When CuMg14ZnO16 [Cmmm] is calculated with r2SCAN+U, the heat of formation is -2.81 eV per atom.